First-principles data

According to TM, neutral Ne at an interstitial site in rhombohedral BaAu6Si8 (R-3) (30-atom simulation cell, with respect to the elemental phases) (remark: doubtful: it includes the strain energy of another functional's geometry) has a formation energy of 2.41 eV.
At the DFT (PBEsol) level, the tetragonal TiPd5Cu2(100) surface (I4/mmm) (t_film = 9.8 Å) shows a surface formation energy of 1.99 J/m².